compound; symmetry; system; functional; result
BiCdO3; R3; -; r2SCAN+rVV10; mean atomic volume 14.2 Å3/atom
Hf5Al2C3; R-3m; dilute O impurity; r2SCAN; "enthalpy of solution of O substituting for C -5.12 eV; ΔH_sol(O on C site) at saturation 0.52 eV; volume change per O atom substituting for C -3.7 Å^3"